First-principles data

Calculations on the XPS S 2p3/2 signal of rhombohedral ordered ZnSe0.75S0.25 in R3m with hybrid DFT (HSE06) yield a binding energy from the valence band top of 160.77 eV.
With hybrid DFT (HSE06), we obtain for the XPS Ge 3d5/2 signal of hexagonal GST124 a binding energy from the valence band top of 29.40 eV.
Calculations on the XPS B 1s signal of orthorhombic CaYO4B in Pnma (reference: ZrB2, in space group 191) with DFT (r2SCAN) yield a binding energy from the valence band top of 189.06 eV, a binding energy shift of 1.16 eV, an initial state part of the shift of -1.74 eV and a screening part of the shift of 2.90 eV.
Calculations on the O 1s core level of Ga3AlO6 in R-3 (reference: IrO2, in space group 136) with DFT (r2SCAN) yield a binding energy from the valence band top of 528.40 eV, a binding energy shift of -1.60 eV, an initial state part of the shift of -3.60 eV and a screening part of the shift of 2.00 eV.
With DFT (r2SCAN), we obtain for the Nb 3d core level of Nb2P4O15 in P21 (reference: niobium, in space group 229) a binding energy from the valence band top of 204.88 eV, a binding energy shift of 2.58 eV, an initial state part of the shift of 0.03 eV and a screening part of the shift of 2.55 eV.
Calculations on the XPS Ca 2p3/2 signal of orthorhombic Ca3SiO in Imma with hybrid DFT (HSE06) yield a binding energy from the valence band top of 345.25 eV.
With hybrid DFT (HSE06), we obtain for the XPS O 1s signal of high-pressure delta-vanadium(V) oxide a binding energy from the valence band top of 526.55 eV.
With r²SCAN+U, we obtain for the XPS O 1s signal of CrVO4-type ferric phosphate a binding energy from the valence band top of 529.07 eV.
With DFT (r2SCAN), we obtain for the O 1s core level of scheelite SrWO4 in I41/a (reference: IrO2, in space group 136) a binding energy from the valence band top of 528.05 eV, a binding energy shift of -1.95 eV, an initial state part of the shift of -3.63 eV and a screening part of the shift of 1.69 eV.
With DFT (r2SCAN), we obtain for the Li 1s core level of Li2TaNbO6 in R3 (reference: lithium, in space group 229) a binding energy from the valence band top of 52.46 eV, a binding energy shift of -2.24 eV, an initial state part of the shift of -4.51 eV and a screening part of the shift of 2.26 eV.
With DFT (r2SCAN), we obtain for the Sn 3d core level of Ca2SnO4 in Pbam (reference: white tin, in space group 141) a binding energy from the valence band top of 484.00 eV, a binding energy shift of -0.90 eV, an initial state part of the shift of -2.74 eV and a screening part of the shift of 1.85 eV.
Calculations on the XPS Cd 3d5/2 signal of wurtz-stannite CdAg2GeS4 with hybrid DFT (HSE06) yield a binding energy from the valence band top of 402.10 eV.
With hybrid DFT (HSE06), we obtain for the XPS N 1s signal of orthorhombic boron nitride (BN) in Fmm2 a binding energy from the valence band top of 395.62 eV.
Calculations on the O 1s core level of tetragonal scheelite BiVO4 in I41/a with hybrid DFT (HSE06) yield a binding energy from the valence band top of 526.95 eV.
Calculations on the O 1s core level of zavaritskite (BiOF) in P4/nmm with hybrid DFT (HSE06) yield a binding energy from the valence band top of 526.71 eV.
Calculations on the XPS In 3d signal of orthorhombic InSbSe3 in Pnma (reference: indium, in space group 139) with DFT (r2SCAN) yield a binding energy from the valence band top of 443.67 eV, a binding energy shift of -0.23 eV, an initial state part of the shift of -0.89 eV and a screening part of the shift of 0.66 eV.